Simulation summary

Q: What does GGA-PBEsol give for MnCo₄ in I4/m (remark: doubtful)?
A: The isotropic aggregate VP is 6.438 km s⁻¹, the isotropic aggregate VS is 3.862 km s⁻¹ and the Debye temperature ΘD from the average sound velocity is 585.0 K.

Q: What does DFT-LDA give for Cu2GaBSe4 in I-4?
A: The isotropic aggregate VP is 5.002 km s⁻¹, the isotropic aggregate VS is 2.652 km s⁻¹ and the Debye temperature ΘD from the average sound velocity is 333.8 K.

Q: What does GGA-PBEsol give for FeCo₂Sb in I4/mmm?
A: The isotropic aggregate VP is 5.205 km s⁻¹, the isotropic aggregate VS is 2.512 km s⁻¹ and the Debye temperature ΘD from the average sound velocity is 360.9 K.

Q: What does PET-OMAD-S (machine-learned potential) give for Ti₂MoPt in Fm3̄m?
A: The isotropic aggregate VP is 5.305 km s⁻¹, the isotropic aggregate VS is 2.811 km s⁻¹ and the Debye temperature ΘD from the average sound velocity is 379.0 K.